DFT results

## Sr2Mg6RhIr in Fm-3m
DFT-r2SCAN results
Rh 4d electron count per atom (filled states): 9.2
occupied Rh 4d band center relative to the Fermi level: -2.32 eV
Ir 5d electron count per atom (filled states): 8.9
occupied Ir 5d band center relative to the Fermi level: -2.35 eV

## Lu3O4Br in Cmcm, No. 63
DFT-r2SCAN results
Lu 5d electron count per atom (filled states): 1.2
Lu 5d-band center vs. VBM (occupied states): -2.34 eV
Lu 4f electron count per atom (filled states): 14
Lu 4f-band center vs. VBM (occupied states): -1.63 eV
O 2p electron count per atom (filled states): 4.9
O 2p-band center vs. VBM (occupied states): -1.81 eV

## K3Mo2Br9 in P63/m, No. 176
r²SCAN+U+rVV10 results
K 3p electron count per atom (filled states): 6.0
K 3p-band center vs. VBM (occupied states): -12.46 eV
Mo 4d electron count per atom (filled states): 4.7
Mo 4d-band center vs. VBM (occupied states): -2.55 eV
Br 4p electron count per atom (filled states): 5.5
Br 4p-band center vs. VBM (occupied states): -1.82 eV

## Al2V2O7 in C2/c, No. 15
r²SCAN+U results
Al 3p electron count per atom (filled states): 0.6
Al 3p-band center vs. VBM (occupied states): -5.90 eV
V 3d electron count per atom (filled states): 3.0
V 3d-band center vs. VBM (occupied states): -4.12 eV
O 2p electron count per atom (filled states): 5.0
O 2p-band center vs. VBM (occupied states): -4.73 eV